| Compound | Space group | Theory | Result |
|---|---|---|---|
| Au5Sr | P6/mmm | r2SCAN meta-GGA | total magnetic moment per atom 0.00 μB per atom |
| Ni2Co | Immm | r2SCAN meta-GGA | equilibrium crystal shape (ECS) elongation 1.02; flatness of the crystal's equilibrium form 1; area-weighted mean surface energy from the Wulff construction 2.40 J m-2; 5 nm particle formation energy 0.192 eV atom⁻¹; Wulff shape sphericity Ψ 0.93 |
| FeSiB(11-2) surface | C2/m | r2SCAN meta-GGA | surface energy γ 1.99 J m-2 |
| RuLi3O4 | P2/c | r2SCAN meta-GGA | modulus of rigidity (G) 65 GPa; elastic modulus 160 GPa |